{"compound": "monoclinic O8P2Pb3", "space_group": "C2/c, monoclinic", "method": "DFT-HSE06", "calculated min. direct gap [eV]": 4.61, "calculated fundamental gap including spin–orbit effects [eV]": 4.34, "mass per unit volume [g/cm³]": 6.58, "ΔE vs. competing phases [meV/atom]": -23, "lab value": "density 7.45 g/cm³"}
{"compound": "tetragonal copper zinc gallium telluride (CuZn2GaTe4)", "space_group": "I-42m, tetragonal", "method": "r2SCAN+rVV10", "E_f [eV per atom]": -0.42}